Simulation summary

CdCl2-type cobalt dichloride, 2D sheet, layer count 3 by rVV10 -> cleavage energy E$_{cl}$ 0.29 J/m²